| Compound | Symmetry | Case | Method | Remark | Result |
|---|---|---|---|---|---|
| SiO2 on Si(001) (model 2) | - | Si dangling bond (backed by three Si, a centre of the Pb family) with added H near the interface, 1.1 Å into the Si from interface 1 | hybrid DFT (HSE06) | one site in one model; a lower structure may be missing; this method missed its lab check | passivation reaction energy (negative if exothermic) exchanging atoms with H2 molecules (Fermi level at mid-gap of Si) -1.08 eV |
| Rh(111) with no preadsorbed species | - | band of the antisymmetric B-F stretch of F bonded to B (one mode per cell) at the reacting site before the step F* + BF2* → BF3 (earlier: BF3 dissociates at its bond to F), 1.0 nm² cell | r²SCAN+rVV10 | not checked against measurements | infrared intensity (per cell, field normal to the surface) 13 km/mol |
| bare (111)-oriented palladium surface | - | O atom (bonded to Ru, and to Pd of the surface; one of 3 alike) of intact adsorbed RuO4, coverage 0.95 per nm² | RPBE ΔSCF on r²SCAN+rVV10 geometries | its lab check passed, but had no case like this | core-level O 1s binding energy (from the Fermi level, calibrated to one measured line) 529.66 eV |
| gaseous [ZnCl2]2 | - | name: zinc dichloride dimer | binary-encounter-Bethe (BEB) theory on G0W0 levels//ωB97X-D3(BJ) | this method missed its lab check | peak total electron-impact ionization cross section 17.8 Å² |
| near-interface Si vacancy in Si2N2O/Si(001) | - | 3.5 Å into the Si from interface 2, at a site bonded to 4 Si | DFT (r2SCAN) | one site in one model; includes a wider rearrangement of the stack; the carrier is trapped on other atoms nearby; the same calculation in HSE06 missed its lab check | transition level above valence band of Si (-1/-2) 0.75 eV |
| melt-quenched amorphous InGaZnO4 (quench rate 3 K/ps) | - | O atom (bonded to 1 In, 2 Ga and 1 Zn; 3.28 Å from the defect) at an O vacancy with one H 2.2 Å away (charge -1; as H on metal; the missing O was bonded to 2 Ga and 1 Zn; the metals nearest to the vacant site are Ga at 1.6 Å, Ga at 1.6 Å, Zn at 2.1 Å, Ga at 3.2 Å and Zn at 3.4 Å) | DFT (r2SCAN) | not checked against measurements; a learned potential made the glass; metals trap two of the electrons, and in HSE06 such forms are almost never as stable as charge +1; without the cell's charged background, about 0.2 eV higher per unit of positive charge; with the core hole its sign may differ | initial-state O 1s binding-energy shift (relative to its element's mean in the defect-free film) -0.39 eV; initial-state O 1s binding-energy shift (relative to the same atom without the defect) -0.38 eV |
| a single Sb adatom at a close-packed step of W(110) | - | - | r²SCAN+rVV10 | the slab's magnetism may be an artefact | distance to the nearest W atom (at the step's foot) 2.80 Å; Bader charge (at the step's foot) -0.39 e; magnitude of its Hirshfeld spin moment (at the step's foot) 0.00 μB |
| bare a-Al2O3 surface | - | surface Al atom (bonded to 3 O, and to C and Zn of the adsorbate; level with the adsorbate-free surface's top heavy atom) beside intact adsorbed ZnEt2, coverage 0.90 per nm² | r²SCAN ΔSCF on r²SCAN+rVV10 geometries | its lab check passed, but had no case like this; one small patch, and a learned potential made the glass; its calibration, in a metal, may not carry over; at best metastable, as a reacted form is lower; a bond of the surface opens | core-level Al 2p3/2 binding energy (from the vacuum level of the adsorbate-free surface, calibrated to one measured line) 78.76 eV |
| bare (110)-oriented molybdenum surface | - | ordered monolayer of C6H6O (R-OH → RO* + ½ H2, R = phenyl), 4.09 molecules per nm², 2 per cell | rev-vdW-DF2 | this kind of calculation missed its lab check; such tilts were far too large; a ring has leant over, and binds through its carbons | mean tilt of the tails from the surface normal 50 degrees |
| surface reaction O3_ads → O2_ads + O_ads on Ru(10-15) with 8.9 × 10¹⁴ cm⁻² of preadsorbed O | - | 1.35 nm² cell | rev-vdW-DF2 | not checked against measurements; an adsorbed state may be short-lived; it may split as it lands; the layer rearranges into a higher form than its reference, and a lower one may exist; the search may have missed a lower arrangement of the layer | reaction energy (each species adsorbed separately) -2.37 eV |
| C | Fd-3m | Co on a lattice site (CoC), charge -2, 3 unpaired electrons, no free-carrier scattering, 1e20 defects/cm³ | HSE06 (partly with r²SCAN force constants) + T-matrix and Boltzmann transport | the same calculation in r2SCAN missed its lab check on dopants that give free carriers; leaves out scattering by the defect's spin or reorientation; from a small supercell, whose images affect the defect strongly | lattice thermal conductivity at 300 K (with only the defect's mass change) 729 W/(m K); lattice thermal conductivity at 300 K (with only the defect's force-constant change) 1020 W/(m K) |
| (101) surface of α-cristobalite SiO2 with 4.9 Q³ silanols/nm² | - | band of the Hf-O stretch of OH bonded to Hf (mixed with the bend of OH bonded to Hf; 2 modes per cell) at the reacting site after the step Hf-O-H* + Zr(NMe2)4 → Hf-O-Zr(NMe2)3* + HNMe2 (earlier: HfCl4 binds at O-H and loses Cl as HCl, then H2O replaces the grafted group's Cl with OH, releasing HCl (three times)), 1.6 nm² cell | r²SCAN+rVV10 | not checked against measurements; the product may have lower forms; less sure, as it couples to atoms that were held | infrared intensity (per cell, field normal to the surface) 1.4 km/mol |
| product-side complex on the gas-phase ligand-exchange pathway from SiBr4 + Al(C2H5)3 to SiBr3CH2CH3 + Al(C2H5)2Br | - | singlet | ωB97X-D3(BJ) | - | entropy at 298 K and 1 bar relative to the separated reactants -172.1 J/(mol K); Br-Al distance (additional bond between the two reactants) 2.71 Å; Br-Al Mayer bond order (additional bond between the two reactants) 0.32; total Hirshfeld charge on the first reactant's atoms 0.00 e |
| a Ga dangling bond (backed by three N) near the interface of SiO2 on the polar faces of GaN | - | 0.7 Å into the GaN from interface 1, the Ga face, (0001), of GaN against SiO2, total charge 0, reaction: among the atoms of Ga-H + HCl, a step that breaks Ga-H and O-H and forms Ga-Cl and H-H | hybrid DFT (HSE06) | one path at one site in one model; a more direct path may be much lower; not checked against measurements | forward barrier 0.45 eV; reverse barrier 0.54 eV |
| aqueous-phase H2O2/HCl oxidation of the Si–Si bond in a SiH(OH)2-SiH3 cluster representing silicon | - | 3 further explicit waters, etchant at 1 mol/L, its parts already together, multistep oxidation | ωB97M-V/SMD//B3LYP-D4 | this method missed its lab check; the change with temperature is unreliable | Gibbs energy barrier at 80 °C (largest rise from the reactants or any minimum reached first) 103.9 kJ/mol; log10 of the Eyring rate per bond in s⁻¹ (80 °C, 1 mol/L of preassociated etchant) -2.5 |
| the reaction Ir(hfac)(CO)2* + O* → Ir(CO)2* + CF3C(O)2CHC(CF3)O* on Ir(100) | - | hfac: hexafluoroacetylacetonate | optB88-vdW//rev-vdW-DF2 | the same calculation in rev-vdW-DF2 missed its lab check; only an estimate, as no saddle converged | activation barrier from the separately adsorbed reactants 1.59 eV |
| (NH2 + H)/AlN(10-10) at full coverage (one NH2 atop each surface Al, one H atop each surface N) | - | band of the rock of CH3 bonded to C (mixed with the rock of CH3 bonded to N; the higher in wavenumber of 2 such; 2 modes per cell) at the reacting site after the step N-H* + Hf(NEtMe)4 → N-Hf(NEtMe)3* + HNEtMe, 0.9 nm² cell | DFT (PBEsol) | not checked against measurements; the product may have lower forms | infrared intensity (per cell, field normal to the surface) 3.3 km/mol |
| amorphous oxide with a metal composition of In:Ga:Zn = 10:1:1 | - | In atom (bonded to 5 O and 1 H; to 5 O without the defect; 1.97 Å from the defect) at interstitial H (charge -1; as H on metal; nearest metals In at 1.9 Å, In at 2.0 Å, Zn at 2.5 Å, In at 3.0 Å and In at 3.6 Å) | HSE06 on r²SCAN geometries | such values missed their lab check, which had only other elements; a learned potential made the glass; usually not the lowest form at this charge | quadrupole coupling C_Q of ¹¹⁵In 203 MHz |
| CH2(ads) on (Al,Co)-terminated CoAl(110) with CH3(ads) already present at 7.7 nm⁻² | - | 0.91 nm² cell | rev-vdW-DF2 | - | net Bader charge on the adsorbate -1.00 e; work function change on adsorption 0.05 eV; highest harmonic wavenumber of the adsorbate 2898 cm-1 |
| Pca2₁ HfO2 with Y on 6.25% and Nb on 6.25% of the cation sites | - | (001) film at +2% biaxial strain, one quasi-random Hf28Y2Nb2O64 cell, uniform polarization reversal with oxygen crossing the cation planes, through Pbcm | DFT (PBEsol) | the same calculation in r2SCAN+rVV10 missed its lab check; real films switch at far lower fields | intrinsic coercive field from the path's steepest slope (forward) 16.8 MV/cm; intrinsic coercive field from the path's steepest slope (backward) 16.8 MV/cm |
| rutile SnO2 | P42/mnm | Mo replacing Sn (MoSn), charge +2 | PBEsol (partly with r²SCAN force constants) + T-matrix | not checked against measurements; the defect's scattering is probably a little low; a charged defect's resonance can depend on the cell's size; the change in the bonds probably reaches beyond the atoms calculated | lowest resonant phonon-scattering frequency (sharp or broad, from the scattering phase shifts) 1.9 THz |
| Ta2C | P-3m1 | Pt migration by the vacancy mechanism, on Ta's site, paired with a vacancy of Ta | RPBE on r²SCAN geometries | not checked against measurements; activation energies built on it missed their lab check | migration barrier (within the (001) plane) 2.92 eV; upper bound on the migration barrier (in all three dimensions) 5.19 eV; top of the highest hop in which the guest moves (above the lowest guest-vacancy pair) 1.84 eV |
| bare (111)-oriented copper surface | - | C atom (bonded to 3 H and Si; one of 3 alike) of intact adsorbed SiMe3(NH2), coverage 1.14 per nm² | r²SCAN+rVV10 | - | shortest bond length C-H 1.09 Å; longest bond length C-H 1.10 Å; bond length C-Si 1.86 Å; height above the adsorbate-free surface's top heavy atom 3.3 Å |
| cubic CaF2 | - | Na–O defect pair (NaCa–OF), charge +2, Cs symmetry | RPBE at r²SCAN's lattice | the structure may be metastable in r2SCAN; the structure changed as it relaxed | bond length O-F (the shortest at the defect, 72-site cell, one k-point) 1.438 Å; mean distance from Na to 4 F neighbours (for the defect's Na, 72-site cell, one k-point) 2.145 Å |
| an extra Ca atom in borosilicate glass with four B to 15 Si | - | charge 0, mean over cells' lowest sites | HSE06 on r²SCAN geometries | not checked against measurements; the glass is a bond-switching model | solution energy (against a free Ca atom) -2.40 eV |
| Zn-doped GaP (F-43m, 7.7×10²⁰ cm⁻³, 3.12% of Ga sites substituted) | - | periodic array of neutral dopants, at the undoped r2SCAN lattice, no spin-orbit coupling | HSE06 on r²SCAN geometries | not checked against measurements | band velocity relative to the undoped band's (corrected for the array's band folding, at the Fermi surface) 1; spectral weight kept by the unfolded band (at the Fermi surface) 95 %; share of the band on Zn (at the Fermi surface) 2.3 %; share of the band on the replaced atom before doping (at the Fermi surface) 0.8 % |
| Si(100)-(2×1), with one NH2 and one H on each dimer, and every NH2 on the same side of the row | - | band of the bend of SiH bonded to three Si (2 modes per cell) at the reacting site before the step N-H* + Hf(NEtMe)4 → N-Hf(NEtMe)3* + HNEtMe, 1.2 nm² cell | r²SCAN+rVV10 | not checked against measurements | infrared intensity (per cell, field normal to the surface) 0.1 km/mol |
| Zr | P63/mmc | Mn diffusion via vacancies, on Zr's site, paired with a vacancy of Zr | PBEsol on r²SCAN geometries | the same calculation in r2SCAN missed its lab check on differences between solutes | activation energy of diffusion with equilibrium vacancies 3.09 eV; activation energy of diffusion at a fixed vacancy concentration 0.91 eV |
| monoclinic HfO2 | - | Lu–Cu defect pair (Lu(Hf)–Cu(i)), charge 0, atom: Lu with 7 O at 2.20 to 2.30 Å and 1 Cu at 2.70 Å, part of the defect | PBEsol ΔSCF on r²SCAN geometries | such values missed their lab check, which had only other elements | core-level Lu 4d binding-energy shift (relative to Lu on Hf's site at charge -1) 0.27 eV |
| short-circuited Au(001)/PbTiO3(001)/Au(001) capacitor with a tetragonal P4mm film | - | 17 cation planes thick, ending in TiO2, fcc Au strained to fit the film, abrupt single-domain model, at the interface that the polarization points away from | r²SCAN+rVV10 | not checked against measurements; the electrode is strained by up to 5.7% | areal density of contacts from the film's O to the electrode's Au 13.3 per nm²; shortest length of contacts from the film's O to the electrode's Au 2.27 Å; mean length of contacts from the film's O to the electrode's Au 2.27 Å; areal density of contacts from the film's Ti to the electrode's Au 26.6 per nm²; shortest length of contacts from the film's Ti to the electrode's Au 3.21 Å; mean length of contacts from the film's Ti to the electrode's Au 3.21 Å |
| AlH2(acac) on Co(0001) | - | acac: acetylacetonate | rev-vdW-DF2 | some starts fell apart, so it may be short-lived | shortest bond from adsorbate Al to surface Co 2.39 Å; shortest bond from adsorbate C to surface Co 2.01 Å; shortest bond from adsorbate O to surface Co 2.12 Å; shortest bond from adsorbate H to surface Co 1.57 Å; longest C-C bond length within the adsorbate 1.52 Å; longest Al-O bond length within the adsorbate 1.90 Å |
| BaTiO3 | P4mm | (110) surface, tetragonal perovskite structure, 16.8 Å slab, relaxed in the 1×1 cell, a cut that shares one atomic plane's atoms between the two sides, with O outermost on both sides | DFT (r2SCAN) | in r2SCAN the structure is unstable, or nearly so, even before it's strained; may depend on the slab's thickness; may be a surface state | depth of the highest filled level below the vacuum level 5.96 eV |